Computed values

At the r²SCAN on HSE06 geometries level, Ni on Zn's site in wurtzite ZnO [P63mc] (charge +1, spin 3/2, about C3v symmetry, nucleus: Zn with 4 O at 1.96 to 2.03 Å, 3.22 Å from the atom with the most spin, mean of 3 alike) (remark: the isotropic part lacks core polarization) shows an isotropic hyperfine coupling constant of ⁶⁷Zn of -1.16 MHz and a ⁶⁷Zn dipolar hyperfine coupling T (A∥ = a$_{iso}$ + 2T) of 0.31 MHz.
At the PBEsol on HSE06 geometries level, Mn replacing Ga in monoclinic InGaZnO$_{4}$ [P2/m] (Ga and Zn ordered in rows, charge 0, spin 2, about Cs symmetry, nucleus: Zn with 4 O at 1.97 to 2.03 Å, 3.13 Å from the atom with the most spin, mean of 2 alike) (remark: the isotropic part lacks core polarization) shows an isotropic hyperfine coupling constant of ⁶⁷Zn of 2.92 MHz and a ⁶⁷Zn dipolar hyperfine coupling T (A∥ = a$_{iso}$ + 2T) of 0.17 MHz.